Computed values

Within DFT (r2SCAN), Ca at the Ga position adjacent to Ge at the Ga position in β-Ga2O3 [C2/m] is found to have a lowest total energy found for defects 4.47 Å apart minus that of the nearest pair in the 0 charge state of 0.18 eV.

Within DFT (r2SCAN), a substitutional N dopant adjacent to a substitutional Si dopant in C [Fd-3m] is found to have a lowest total energy found for defects 2.52 Å apart minus that of the nearest pair in the +1 charge state of 1.29 eV, a lowest total energy found for defects 2.95 Å apart minus that of the nearest pair in the +1 charge state of 1.26 eV and a lowest total energy found for defects 3.56 Å apart minus that of the nearest pair in the +1 charge state of 1.26 eV.

Within DFT (r2SCAN), Hf at the Si position adjacent to Hf at the Si position in beta-Si3N4 is found to have a lowest total energy found for defects 3.89 Å apart minus that of the nearest pair in the 0 charge state of -0.29 eV.

C at the N position adjacent to Hf at the Al position in AlN was studied in DFT (r2SCAN), where its lowest total energy found for defects 3.08 Å apart minus that of the nearest pair in the 0 charge state equals -0.22 eV, its lowest total energy found for defects 3.64 Å apart minus that of the nearest pair in the 0 charge state equals 0.38 eV and its lowest total energy found for defects 4.37 Å apart minus that of the nearest pair in the 0 charge state equals 0.55 eV.

Within DFT (r2SCAN), S at the O position adjacent to an O-site vacancy in ZnO is found to have a lowest total energy found for defects 4.56 Å apart minus that of the nearest pair in the +2 charge state of 0.12 eV.

Within DFT (r2SCAN), Al at the Si position adjacent to a C-site vacancy in 4H-SiC [P6_3mc] is found to have a lowest total energy found for defects 3.61 Å apart minus that of the nearest pair in the -1 charge state of 0.56 eV.

Within DFT (r2SCAN), Si at the In position adjacent to Sn at the In position in CuAu-type InGaAs2 (atomically ordered alloy) is found to have a lowest total energy found for defects 5.87 Å apart minus that of the nearest pair in the +2 charge state of -0.08 eV and a lowest total energy found for defects 5.92 Å apart minus that of the nearest pair in the +2 charge state of -0.07 eV.

Within DFT (r2SCAN), a substitutional Al dopant adjacent to a substitutional Sb dopant in Ge is found to have a lowest total energy found for defects 4.01 Å apart minus that of the nearest pair in the 0 charge state of 0.18 eV, a lowest total energy found for defects 4.71 Å apart minus that of the nearest pair in the 0 charge state of 0.21 eV and a lowest total energy found for defects 5.68 Å apart minus that of the nearest pair in the 0 charge state of 0.24 eV.

A hafnium–oxygen divacancy in monoclinic HfO2 was studied in DFT (r2SCAN), where its lowest total energy found for defects 4.98 Å apart minus that of the nearest pair in the -2 charge state equals 1.79 eV.

O on As's site next to Sn on Ga's site in zinc-blende GaAs [F-43m] was studied in DFT (r2SCAN), where its lowest total energy found for defects 4.7 Å apart minus that of the nearest pair in the +2 charge state equals -0.12 eV.

Ta at the Zr position adjacent to Y at the Zr position in monoclinic ZrO2 was studied in DFT (r2SCAN), where its lowest total energy found for defects 4.56 Å apart minus that of the nearest pair in the 0 charge state equals 0.13 eV.

Within DFT (r2SCAN), Ga on Zn's site next to Ga on Zn's site in InGaZnO4 [P2/m] (an ordered alloy) is found to have a lowest total energy found for defects 4.61 Å apart minus that of the nearest pair in the +2 charge state of -0.08 eV and a lowest total energy found for defects 4.68 Å apart minus that of the nearest pair in the +2 charge state of -0.01 eV.

Within DFT (r2SCAN), C at the N position adjacent to C at the N position in sinoite (Si2N2O) is found to have a lowest total energy found for defects 3.88 Å apart minus that of the nearest pair in the -2 charge state of -0.42 eV.

Hf on Al's site next to Si on Al's site in α-Al2O3 [R-3c] was studied in DFT (r2SCAN), where its lowest total energy found for defects 3.85 Å apart minus that of the nearest pair in the +2 charge state equals 0.01 eV.

Within DFT (r2SCAN), Ge on Ga's site next to O on N's site in wurtzite GaN [P63mc] is found to have a lowest total energy found for defects 3.23 Å apart minus that of the nearest pair in the +2 charge state of -0.43 eV, a lowest total energy found for defects 3.73 Å apart minus that of the nearest pair in the +2 charge state of -0.49 eV, a lowest total energy found for defects 3.74 Å apart minus that of the nearest pair in the +2 charge state of -0.48 eV and a lowest total energy found for defects 4.54 Å apart minus that of the nearest pair in the +2 charge state of -0.52 eV.

Sb at the Ge position adjacent to Si at the Ge position in rutile GeO2 [P4_2/mnm] was studied in DFT (r2SCAN), where its lowest total energy found for defects 4.41 Å apart minus that of the nearest pair in the +1 charge state equals 0.09 eV.

B at the Ge position adjacent to Sb at the Si position in zinc blende SiGe [F-43m] (atomically ordered alloy) was studied in DFT (r2SCAN), where its lowest total energy found for defects 4.6 Å apart minus that of the nearest pair in the 0 charge state equals 0.21 eV.

Within DFT (r2SCAN), Ga on Sn's site next to Zn on Sn's site in rutile SnO2 [P42/mnm] is found to have a lowest total energy found for defects 4.76 Å apart minus that of the nearest pair in the -3 charge state of -0.25 eV.

Within DFT (r2SCAN), La at the Zr position adjacent to P at the Si position in ZrSiO4 [I4_1/amd] is found to have a lowest total energy found for defects 4.68 Å apart minus that of the nearest pair in the 0 charge state of 0.28 eV.

F at the O position adjacent to Si at the Sc position in cubic Sc2O3 was studied in DFT (r2SCAN), where its lowest total energy found for defects 3.68 Å apart minus that of the nearest pair in the +2 charge state equals 0.51 eV, its lowest total energy found for defects 3.9 Å apart minus that of the nearest pair in the +2 charge state equals 0.63 eV, its lowest total energy found for defects 4.16 Å apart minus that of the nearest pair in the +2 charge state equals 0.56 eV, its lowest total energy found for defects 4.17 Å apart minus that of the nearest pair in the +2 charge state equals 0.53 eV, its lowest total energy found for defects 4.18 Å apart minus that of the nearest pair in the +2 charge state equals 0.50 eV and its lowest total energy found for defects 4.2 Å apart minus that of the nearest pair in the +2 charge state equals 0.56 eV.

Cd at the Ga position adjacent to N at the P position in GaP was studied in DFT (r2SCAN), where its lowest total energy found for defects 4.52 Å apart minus that of the nearest pair in the -1 charge state equals 0.52 eV.

Within DFT (r2SCAN), Ge on Y's site next to a vacancy of Y in cubic Y2O3 [Ia-3] is found to have a lowest total energy found for defects 5.31 Å apart minus that of the nearest pair in the -2 charge state of 0.65 eV and a lowest total energy found for defects 5.35 Å apart minus that of the nearest pair in the -2 charge state of 0.72 eV.

A substitutional Al dopant adjacent to a substitutional Ga dopant in Si was studied in DFT (r2SCAN), where its lowest total energy found for defects 3.85 Å apart minus that of the nearest pair in the -2 charge state equals -0.32 eV, its lowest total energy found for defects 4.52 Å apart minus that of the nearest pair in the -2 charge state equals -0.40 eV and its lowest total energy found for defects 5.45 Å apart minus that of the nearest pair in the -2 charge state equals -0.43 eV.

Within DFT (r2SCAN), a selenium divacancy in 2H-WSe2 [P6_3/mmc] is found to have a lowest total energy found for defects 4.68 Å apart minus that of the nearest pair in the 0 charge state of 0.73 eV and a lowest total energy found for defects 4.93 Å apart minus that of the nearest pair in the 0 charge state of 0.55 eV.